Compound & Symmetry & Case & Method & Volume [Å³ per atom] \\
\hline
TaWCo$_6$ & P$\bar{6}$m2, hexagonal & - & GGA-PBEsol & 11.3 \\
CuZnSe2 & R3m & -1% biaxial strain in the (0001) plane & PET-OMat-S (machine-learned potential) & 21.9 \\
NbAl & P4/mmm & - & MACE-MPA-0 (machine-learned potential) & 16.9 \\
CoCuAl$_2$ & Cmmm, orthorhombic & - & SevenNet-l3i5 (machine-learned potential) & 14.6 \\